Simulation summary

With r2SCAN+rVV10, we obtain for C17H20AlNS (space group P-1, triclinic) a principal EFG component V_zz at the N site of -4.67 ×10²¹ V/m², a N-site field-gradient asymmetry parameter of 0.77, an abs(C_Q) for N of 2.31 MHz, a highest zero-field quadrupole resonance frequency of the N nuclei of 2.17 MHz, a principal EFG component V_zz at the Al site of 6.77 ×10²¹ V/m² and an Al-site field-gradient asymmetry parameter of 0.19.

With r2SCAN+rVV10, we obtain for Cl6In3NaTl2 (space group C2/m, monoclinic) a principal EFG component V_zz at the Na site of 1.11 ×10²¹ V/m², a Na-site field-gradient asymmetry parameter of 0.32, an abs(C_Q) for Na of 2.78 MHz, a highest zero-field quadrupole resonance frequency of the Na nuclei of 1.41 MHz, a principal EFG component V_zz at the Tl site of 6.43 ×10²¹ V/m² and a Tl-site field-gradient asymmetry parameter of 0.16.

Calculations on Ga5Rh6V (space group Cmmm, orthorhombic) with DFT (r2SCAN) yield a principal EFG component V_zz at the V site of -0.17 ×10²¹ V/m², a V-site field-gradient asymmetry parameter of 0.73, an abs(C_Q) for V of 0.215 MHz and a highest zero-field quadrupole resonance frequency of the V nuclei of 0.044 MHz.

With r2SCAN+rVV10, we obtain for Br3InMg (space group Pnma, orthorhombic) a principal EFG component V_zz at the Mg site of 0.29 ×10²¹ V/m², a Mg-site field-gradient asymmetry parameter of 0.87, an abs(C_Q) for Mg of 1.41 MHz, a highest zero-field quadrupole resonance frequency of the Mg nuclei of 0.381 MHz, a principal EFG component V_zz at the In site of -2.86 ×10²¹ V/m² and an In-site field-gradient asymmetry parameter of 0.42.

With r2SCAN+U, we obtain for Cu3Ni4O12Zr (space group Im-3, cubic) a principal EFG component V_zz at the Cu site of -10.1 ×10²¹ V/m², a Cu-site field-gradient asymmetry parameter of 0.54, an abs(C_Q) for Cu of 53.6 MHz, a highest zero-field quadrupole resonance frequency of the Cu nuclei of 28.0 MHz, a principal EFG component V_zz at the Ni site of -1.09 ×10²¹ V/m² and a Ni-site field-gradient asymmetry parameter of 0.00.

With DFT (r2SCAN), we obtain for Al9Ru2Y3 (space group Immm, orthorhombic) a principal EFG component V_zz at the Ru site of -4.84 ×10²¹ V/m², a Ru-site field-gradient asymmetry parameter of 0.75, an abs(C_Q) for Ru of 53.9 MHz and a highest zero-field quadrupole resonance frequency of the Ru nuclei of 14.8 MHz.

With r2SCAN+rVV10, we obtain for FGaS (space group Pnnm, orthorhombic) a principal EFG component V_zz at the Ga site of -3.73 ×10²¹ V/m², a Ga-site field-gradient asymmetry parameter of 0.78, an abs(C_Q) for Ga of 15.4 MHz, a highest zero-field quadrupole resonance frequency of the Ga nuclei of 8.46 MHz, a principal EFG component V_zz at the S site of -8.77 ×10²¹ V/m² and a S-site field-gradient asymmetry parameter of 0.19.

Calculations on ordered Cs1.5Rb0.5AgP (space group Pm, monoclinic) with r2SCAN+rVV10 yield a principal EFG component V_zz at the Rb site of -2.94 ×10²¹ V/m², a Rb-site field-gradient asymmetry parameter of 0.04, an abs(C_Q) for Rb of 9.50 MHz, a highest zero-field quadrupole resonance frequency of the Rb nuclei of 4.75 MHz, a principal EFG component V_zz at the Ag site of -23.4 ×10²¹ V/m² and an Ag-site field-gradient asymmetry parameter of 0.06.

With DFT (r2SCAN), we obtain for LuN2Y (space group R-3m, rhombohedral) a principal EFG component V_zz at the Lu site of 1.98 ×10²¹ V/m², a Lu-site field-gradient asymmetry parameter of 0.00, an abs(C_Q) for Lu of 167 MHz, a highest zero-field quadrupole resonance frequency of the Lu nuclei of 35.7 MHz, a principal EFG component V_zz at the Y site of -0.98 ×10²¹ V/m² and an Y-site field-gradient asymmetry parameter of 0.00.

Calculations on AmI4Pb (space group C2/m, monoclinic) with r2SCAN+rVV10 yield a principal EFG component V_zz at the Pb site of 1.63 ×10²¹ V/m² and a Pb-site field-gradient asymmetry parameter of 0.35.

Calculations on CaNaNi (space group P-3m1, trigonal) with DFT (r2SCAN) yield a principal EFG component V_zz at the Na site of 0.17 ×10²¹ V/m², a Na-site field-gradient asymmetry parameter of 0.00, an abs(C_Q) for Na of 0.426 MHz, a highest zero-field quadrupole resonance frequency of the Na nuclei of 0.213 MHz, a principal EFG component V_zz at the Ca site of -0.33 ×10²¹ V/m² and a Ca-site field-gradient asymmetry parameter of 0.00.

With r2SCAN+U+rVV10, we obtain for CrF4H4N (space group P42/mbc, tetragonal) a principal EFG component V_zz at the N site of -0.024 ×10²¹ V/m², a N-site field-gradient asymmetry parameter of 0.00, an abs(C_Q) for N of 0.012 MHz, a highest zero-field quadrupole resonance frequency of the N nuclei of 0.009 MHz, a principal EFG component V_zz at the H site of 2.86 ×10²¹ V/m² and a H-site field-gradient asymmetry parameter of 0.02.

With r2SCAN+rVV10, we obtain for CrMn2Se6 (space group C2/m, monoclinic) a principal EFG component V_zz at the Mn site of -0.15 ×10²¹ V/m², a Mn-site field-gradient asymmetry parameter of 0.38, an abs(C_Q) for Mn of 1.19 MHz, a highest zero-field quadrupole resonance frequency of the Mn nuclei of 0.349 MHz, a principal EFG component V_zz at the Cr site of -0.39 ×10²¹ V/m² and a Cr-site field-gradient asymmetry parameter of 0.60.

Calculations on As2Ba6PTe (space group P21/c, monoclinic) with r2SCAN+rVV10 yield a principal EFG component V_zz at the As site of -4.84 ×10²¹ V/m², an As-site field-gradient asymmetry parameter of 0.96, an abs(C_Q) for As of 36.4 MHz, a highest zero-field quadrupole resonance frequency of the As nuclei of 20.8 MHz, a principal EFG component V_zz at the P site of 2.40 ×10²¹ V/m² and a P-site field-gradient asymmetry parameter of 0.38.

Calculations on CaMg6Zn6 (space group P6/mmm, hexagonal) with DFT (r2SCAN) yield a principal EFG component V_zz at the Ca site of 0.27 ×10²¹ V/m², a Ca-site field-gradient asymmetry parameter of 0.00, an abs(C_Q) for Ca of 0.266 MHz, a highest zero-field quadrupole resonance frequency of the Ca nuclei of 0.057 MHz, a principal EFG component V_zz at the Zn site of 0.80 ×10²¹ V/m² and a Zn-site field-gradient asymmetry parameter of 0.44.

With r2SCAN+U, we obtain for K2AgUCl8 (space group P2/m) a principal EFG component V_zz at the K site of 1.48 ×10²¹ V/m², a K-site field-gradient asymmetry parameter of 0.31, an abs(C_Q) for K of 2.16 MHz, a highest zero-field quadrupole resonance frequency of the K nuclei of 1.10 MHz, a principal EFG component V_zz at the Ag site of -18.2 ×10²¹ V/m² and an Ag-site field-gradient asymmetry parameter of 0.08.

With r2SCAN+rVV10, we obtain for talc-1A (H2Mg3O12Si4) a principal EFG component V_zz at the H site of 4.52 ×10²¹ V/m², a H-site field-gradient asymmetry parameter of 0.00, an abs(C_Q) for H of 0.312 MHz and a highest zero-field quadrupole resonance frequency of the H nuclei of 0.234 MHz.

With DFT (r2SCAN), we obtain for Ag3La4Sc (space group Pmmm, orthorhombic) a principal EFG component V_zz at the Sc site of -2.64 ×10²¹ V/m², a Sc-site field-gradient asymmetry parameter of 0.42, an abs(C_Q) for Sc of 14.1 MHz and a highest zero-field quadrupole resonance frequency of the Sc nuclei of 2.96 MHz.

Calculations on O3RaSi (space group P212121, orthorhombic) with DFT (r2SCAN) yield a principal EFG component V_zz at the Ra site of 27.0 ×10²¹ V/m², a Ra-site field-gradient asymmetry parameter of 0.72, a principal EFG component V_zz at the Si site of -4.05 ×10²¹ V/m² and a Si-site field-gradient asymmetry parameter of 0.81.

Calculations on 211 MAX phase AlCNb2 with DFT (r2SCAN) yield a principal EFG component V_zz at the Nb site of 4.49 ×10²¹ V/m², a Nb-site field-gradient asymmetry parameter of 0.00, an abs(C_Q) for Nb of 34.7 MHz, a highest zero-field quadrupole resonance frequency of the Nb nuclei of 5.79 MHz, a principal EFG component V_zz at the Al site of -4.11 ×10²¹ V/m² and an Al-site field-gradient asymmetry parameter of 0.00.

Calculations on MgPt6W (space group Fm-3m, cubic) with DFT (r2SCAN) yield a principal EFG component V_zz at the Mg site of 0.00 ×10²¹ V/m² and a principal EFG component V_zz at the W site of 0.00 ×10²¹ V/m².

Calculations on Cu6Se2Te (space group C2/c, monoclinic) with DFT (r2SCAN) yield a principal EFG component V_zz at the Te site of -18.7 ×10²¹ V/m², a Te-site field-gradient asymmetry parameter of 0.70, a principal EFG component V_zz at the Se site of -13.2 ×10²¹ V/m² and a Se-site field-gradient asymmetry parameter of 0.42.

With DFT (r2SCAN), we obtain for AgAu4Ga2La (space group R-3m, rhombohedral) a principal EFG component V_zz at the Ga site of 5.10 ×10²¹ V/m², a Ga-site field-gradient asymmetry parameter of 0.00, an abs(C_Q) for Ga of 21.1 MHz and a highest zero-field quadrupole resonance frequency of the Ga nuclei of 10.5 MHz.

Calculations on V2ICl5 (space group P1) with r2SCAN+U+rVV10 yield a principal EFG component V_zz at the I site of -31.1 ×10²¹ V/m², an I-site field-gradient asymmetry parameter of 0.69, an abs(C_Q) for I of 517 MHz and a highest zero-field quadrupole resonance frequency of the I nuclei of 144 MHz.

Calculations on Na6MnF12 (space group P-1) with r2SCAN+U yield a principal EFG component V_zz at the Mn site of 1.54 ×10²¹ V/m², a Mn-site field-gradient asymmetry parameter of 0.53, an abs(C_Q) for Mn of 12.3 MHz and a highest zero-field quadrupole resonance frequency of the Mn nuclei of 3.52 MHz.

Calculations on CsF3Pb (space group R3c, rhombohedral) with DFT (r2SCAN) yield a principal EFG component V_zz at the F site of 4.86 ×10²¹ V/m² and a F-site field-gradient asymmetry parameter of 0.07.

With DFT (r2SCAN), we obtain for CuGd2O4 (space group Cmce, orthorhombic) a principal EFG component V_zz at the Gd site of -6.53 ×10²¹ V/m², a Gd-site field-gradient asymmetry parameter of 0.84, an abs(C_Q) for Gd of 201 MHz, a highest zero-field quadrupole resonance frequency of the Gd nuclei of 111 MHz, a principal EFG component V_zz at the Cu site of -2.91 ×10²¹ V/m² and a Cu-site field-gradient asymmetry parameter of 0.06.

With r2SCAN+rVV10, we obtain for C6H15NO2 (space group P-1, triclinic) a principal EFG component V_zz at the N site of 2.31 ×10²¹ V/m², a N-site field-gradient asymmetry parameter of 0.16, an abs(C_Q) for N of 1.14 MHz and a highest zero-field quadrupole resonance frequency of the N nuclei of 0.902 MHz.

With r2SCAN+rVV10, we obtain for Fr2I6LiLu (space group Fm-3m, cubic) a principal EFG component V_zz at the Fr site of 0.00 ×10²¹ V/m², a principal EFG component V_zz at the Li site of 0.00 ×10²¹ V/m², a principal EFG component V_zz at the Lu site of 0.00 ×10²¹ V/m², a principal EFG component V_zz at the I site of 19.5 ×10²¹ V/m², an I-site field-gradient asymmetry parameter of 0.00 and an abs(C_Q) for I of 324 MHz.

Calculations on Ag3Br6I2Np (space group C2/m, monoclinic) with r2SCAN+U yield a principal EFG component V_zz at the I site of -47.2 ×10²¹ V/m², an I-site field-gradient asymmetry parameter of 0.42, an abs(C_Q) for I of 785 MHz and a highest zero-field quadrupole resonance frequency of the I nuclei of 228 MHz.

With DFT (r2SCAN), we obtain for O5Rb3Re (space group P3121, trigonal) a principal EFG component V_zz at the Re site of -44.3 ×10²¹ V/m², a Re-site field-gradient asymmetry parameter of 0.11, an abs(C_Q) for Re of 2078 MHz and a highest zero-field quadrupole resonance frequency of the Re nuclei of 622 MHz.

Calculations on CaCl6NaPu (space group P-31c, trigonal) with r2SCAN+U yield a principal EFG component V_zz at the Na site of 0.104 ×10²¹ V/m², a Na-site field-gradient asymmetry parameter of 0.45, an abs(C_Q) for Na of 0.262 MHz, a highest zero-field quadrupole resonance frequency of the Na nuclei of 0.135 MHz, a principal EFG component V_zz at the Ca site of 0.73 ×10²¹ V/m² and a Ca-site field-gradient asymmetry parameter of 0.05.